Simulation summary

1. La$_2$RhGa$_{10}$ in I4/mmm: r²SCAN width of the photon-energy range with hyperbolic dispersion 0.00 eV, average interband ε₂ between 800 and 2500 nm 46
2. CaRhAs2 in I4/mmm: r²SCAN width of the photon-energy range with hyperbolic dispersion 0.22 eV, average interband ε₂ between 800 and 2500 nm 34
3. LaAuZn2Ga in Imm2: r²SCAN width of the photon-energy range with hyperbolic dispersion 0.00 eV, average interband ε₂ between 800 and 2500 nm 35
4. YMg14Ni in Amm2: r²SCAN width of the photon-energy range with hyperbolic dispersion 0.00 eV, average interband ε₂ between 800 and 2500 nm 74